Calculated properties

Ru substituting for Al at the Σ11 (113)[1-10] symmetric tilt grain boundary in L12 Al3Sc, substituting for Al 3.8 Å from the boundary plane, one solute atom per 1.11 nm² by r2SCAN (remark: not checked against measurements) -> ΔE_seg from a substitutional site in bulk Al3Sc (negative = attractive) 0.33 eV